Computed values

Task: estimate the GGA-PBEsol result for orthorhombic Cd4 S1 Se1 Te2 in Pmm2, No. 25.
Answer: theoretical energy gap 0.5 eV

Task: estimate the GGA-PBEsol result for the (11-20) facet of hexagonal B1 C1 Li1 in P6<sub>3</sub>/mmc, No. 194 (6.9 Å film).
Answer: ionization potential (IP) 4.4 eV

Task: estimate the r²SCAN result for neutral Ni<sub>Pt</sub> in tetragonal Ge2 Hf2 Ni1 Pt1 in P-4m2, No. 115 (24-atom cell, from the pure elements).
Answer: ΔE<sub>f</sub> 0.9 eV

Task: estimate the LAK result for vanadium at the Hf position (site 2 of 2) in tetragonal Hf3 O8 Zr1 in I-42m, No. 121 (1 in 6).
Answer: total magnetic moment per cell 1 Bohr magnetons and largest local magnetic moment (spin contribution) 0.966 Bohr magnetons

Q: What does rev-vdW-DF2 give for GeSb2Se2Te2 in R3m?
A: The unit cell dimension a is 4.163 angstrom and the cell length c is 39.86 angstrom.

Task: estimate the LDA result for the (1 0 0) facet of monoclinic Mo1 Si4 W1 in C2/m, No. 12 (11.7 Å film).
Answer: E<sub>vac</sub> − E<sub>F</sub> 4.6 eV

Q: What does rev-vdW-DF2 give for an isolated sheet of orthorhombic Cl1 Ge2 N1 in Pmn2<sub>1</sub>, No. 31 (1 layer)?
A: The ionization potential (IP) is 5.8 eV.

Task: estimate the GGA-PBEsol result for the (1 1 0) facet of orthorhombic S4 Sn1 Zr1 in Imma, No. 74 (10.2 Å film).
Answer: ionization potential (IP) 6.2 eV

Task: estimate the GGA-PBE result for an isolated sheet of Bi1 Ge1 Sb1 Se4 (remark: doubtful).
Answer: electron affinity 5.5 eV

Task: estimate the GGA-PBE result for rhombohedral Al4 As3 Bi1 O12 in R3m, No. 160.
Answer: cell volume per atom 12 Å³ per atom

Q: What does GGA-PBEsol give for neutral V<sub>Pt</sub> (next to 8 Al, 5 Pt and 1 Ru) in tetragonal Al5 Ni1 Pt2 Ru2 in P4mm, No. 99 (40-atom cell, from the pure elements) (remark: doubtful: it includes the strain energy of another functional's geometry)?
A: The ΔE<sub>f</sub> is 2.0 eV.

Q: What does GGA-PBE give for tetragonal Co1 Mn1 in P4/mmm, No. 123?
A: The cell volume per atom is 11 Å³ per atom.

Task: estimate the GGA-PBE result for L21 Co<sub>2</sub>CrSi.
Answer: electronic density of states near the Fermi level (within about 0.4 eV) 0.613 states/eV per atom and largest local magnetic moment (spin contribution) 1.937 Bohr magnetons

Q: What does GGA-PBE give for the (0 1 0) facet of orthorhombic B1 Co1 Fe1 in Ima2, No. 46 (7.6 Å film)?
A: The E<sub>vac</sub> − E<sub>F</sub> is 3.8 eV.

Q: What does GGA-PBE give for neutral V<sub>S</sub> (site 1 of 3) in 9R-ZnS in R3m, No. 160 (24-atom cell)?
A: The theoretical maximum gap around the Fermi energy is 1.677 eV and the theoretical occupied-unoccupied gap is 1.677 eV.
Experiment gives undoped ZnS (zincblende, F-43m) a band gap of 3.8 eV (direct).

Q: What does r²SCAN give for the (0 1 0) facet of orthorhombic Co1 Si1 V1 in Pnma, No. 62 (3.5 Å film) (remark: doubtful)?
A: The electronic density of states near the Fermi level (within about 0.2 eV) is 0.678 states/eV per atom.